At the PET-OMat-S (machine-learned potential) level, tetragonal intermetallic Rh5CuGa4 [P4/mmm, #123] shows a modulus of rigidity (Hill average) of 71.38 GPa, a Young's modulus E in the Hill approximation of 188.9 GPa, a C11 of 260.7 GPa, a C12 of 142.8 GPa, a C13 of 133.0 GPa and a C33 of 267.9 GPa. According to MACE-MPA-0 (machine-learned potential), tetragonal Zr4CrS4 (zirconium chromium sulfide) [I4/m, #87] has an E_f of -1.19 eV atom⁻¹. According to DFT (PBEsol), orthorhombic Zn3HgSe2Te2 [Amm2, #38] (cell parameters taken from Cd3HgSe2Te2) has a reflectance (589 nm) of 35.12 %, a n(589 nm) of 3.383, an extinction coefficient k at 589 nm of 1.284, a n(193 nm) of 1.409 and an extinction coefficient k at 193 nm of 2.150. At the revTPSS level, TaNb4Ru5 [P2/m] (at 2.5 GPa) shows a density of states within about 0.2 eV of the Fermi energy of 0.670 states/eV per atom.